Calculated properties

1. HgZnSeSO8 in Pm: HSE06 (remark: doubtful: it includes the strain energy of another functional's geometry) mixing energy relative to HgZnSe₂O₈ and HgZnS₂O₈ in the Pm structure -6.793 meV atom⁻¹